{"formula": "C on O's site with added F near the interface of amorphous SiO2 on amorphous InGaZnO4", "case": "1.7 Å into the amorphous InGaZnO4 from interface 1", "xc": "HSE06 hybrid DFT", "remark": "one site in one model; shallow levels aren't counted; includes a wider rearrangement of the stack", "stable charge across the gap of amorphous InGaZnO4 [e]": 5}
{"formula": "La2O3(0001) (hexagonal phase, clean surface)", "case": "Si atom (bonded to N and 3 C; one of 2 alike) of intact adsorbed SiMe3(NHSiMe3), θ = 0.83 nm⁻²", "xc": "r2SCAN ΔSCF on r2SCAN+rVV10 geometries", "remark": "not checked against measurements", "initial-state part of the Si 2p3/2 shift (relative to Si bonded to N and 3 C in gaseous SiMe3(NHSiMe3)) [eV]": 0.48}
{"formula": "wurtzite GaN", "sg": "P63mc", "case": "F_N-Zn_Ga pair, charge 0, spin 1/2, about C1 symmetry, nucleus: F with 2 Ga at 1.98 to 1.99 Å and 1 Zn at 2.20 Å, part of the defect, 2.64 Å from the atom with the most spin", "xc": "r2SCAN on HSE06 geometries", "remark": "this charge is never the stable one; in a test radical the isotropic part was over 25% off the all-electron value", "isotropic ¹⁹F hyperfine coupling a [MHz]": 1236, "axial ¹⁹F hyperfine coupling b (A∥ = a + 2b) [MHz]": 90.2}
{"formula": "hydroxylated m-HfO2(-111) termination (per nm²: 2.3 terminal OH, 2.3 μ-OH, 2.3 H2O)", "case": "Hf atom (bonded to 4 Cl, and to 2 O of the surface) of intact adsorbed HfCl4, θ = 0.76 nm⁻²", "xc": "r2SCAN ΔSCF on r2SCAN+rVV10 geometries", "remark": "its lab check passed, but had no case like this; its calibration, in a metal, may not carry over; a bond of the surface opens; less sure for a transition metal in a compound", "core-level Hf 4f7/2 binding energy (from the vacuum level of the adsorbate-free surface, calibrated to one measured line) [eV]": 21.96}
{"formula": "zinc-blende SiGe", "case": "P_Si-V_Si pair, ordered-alloy cell, N↑ − N↓ equivalent to 0 μB with defect charge +1 and 1 μB with defect charge 0", "xc": "HSE06 hybrid DFT", "remark": "the same atoms are lower as another defect; the spin is unsure; from an extrapolated curve; such barriers missed their lab check, and real ones can be far lower", "classical capture barrier from the configuration-coordinate curves (electron capture at charge +1) [eV]": 1.54, "classical capture barrier from the configuration-coordinate curves (hole capture at charge 0) [eV]": 0.01}
{"formula": "Cu", "sg": "Fm-3m", "case": "foreign Au atom on the (100) crystal face, Au adatom at the step of unreconstructed vicinal (9 -1 1), 11.4 Å wide terraces, one Au every 7.6 Å along the [011] step direction", "xc": "GGA-PBEsol", "height above the unrelaxed step edge [Å]": 0.04, "offset from the unrelaxed step edge towards the lower terrace [Å]": 2.49, "shortest Au-Cu distance [Å]": 2.54}
{"formula": "pristine (111) facet of Au", "case": "ordered monolayer of the alkyne C12H5F17 (R-C≡CH → RCC* + ½ H2, R = 1H,1H,2H,2H-perfluorodecyl), molecular coverage 2.75 nm⁻², 1 per periodic cell", "xc": "optB88-vdW on rev-vdW-DF2 geometries", "remark": "not checked against measurements; noisy by about 0.05 eV; without the herringbone reconstruction", "work function of the uncoated surface [eV]": 5.49}
{"formula": "rutile SnO2", "case": "Au_Sn, total magnetic moment 0 μB for q = +1 and 1 μB for q = 0", "xc": "r2SCAN meta-GGA", "remark": "such values missed their lab check", "relaxation energy (charge +1, from the geometry of charge 0) [eV]": 0.98, "Huang Rhys factor (charge +1, from the geometry of charge 0)": 17, "effective phonon energy (charge +1, along the +1/0 configuration coordinate) [meV]": 51, "relaxation energy (charge 0, from the geometry of charge +1) [eV]": 1.00, "Huang Rhys factor (charge 0, from the geometry of charge +1)": 20, "effective phonon energy (charge 0, along the +1/0 configuration coordinate) [meV]": 44}
{"formula": "Σ7 (0001) twist grain boundary in hcp Hf", "xc": "RPBE", "remark": "the same calculation in r2SCAN missed its lab check", "grain boundary energy [J/m²]": 0.412}
{"formula": "SiH2I2* → SiH2I* + I* on CoSi2(111), Si-terminated, 1.3 iPr-amd nm⁻² precoverage", "case": "1.49 nm² cell, iPr-amd: N,N'-diisopropylacetamidinate", "xc": "harmonic transition-state theory on optB88-vdW//rev-vdW-DF2", "remark": "the same calculation in rev-vdW-DF2 missed its lab check on clean surfaces' barriers", "log10 of the forward rate constant in s⁻¹ (200 °C)": 7.1, "log10 of the forward rate constant in s⁻¹ (300 °C)": 7.9, "log10 of the forward rate constant in s⁻¹ (400 °C)": 8.5, "log10 of the backward rate constant in s⁻¹ (300 °C, per site at unit coverages)": -1.6, "log10 of the reaction probability per collision from the gas (300 °C, if the layer doesn't block it)": -3.0}
{"formula": "wurtzite ZnO", "sg": "P63mc", "case": "Ag on Zn's site next to a vacancy of Zn, net spin 1 μB at charge 0 and 0 μB at charge -1", "xc": "DD-r2SCAN", "remark": "a lower electronic state was found; such values missed their lab check", "relaxation energy (charge 0, from the geometry of charge -1) [eV]": 0.81, "Huang Rhys factor (charge 0, from the geometry of charge -1)": 24, "effective phonon energy (charge 0, along the 0/-1 configuration coordinate) [meV]": 28, "relaxation energy (charge -1, from the geometry of charge 0) [eV]": 0.98, "Huang Rhys factor (charge -1, from the geometry of charge 0)": 25, "effective phonon energy (charge -1, along the 0/-1 configuration coordinate) [meV]": 35}
{"formula": "V_O defect in amorphous In-Ga-Zn oxide, In/Ga/Zn = 3/2/1", "case": "number of atoms: 174, sample index: 6", "xc": "r2SCAN meta-GGA", "remark": "a learned potential made the glass; not checked against measurements; the RPA puts such levels lower in energy", "transition level below conduction band (+2/0, between each charge's most stable site) [eV]": -0.59}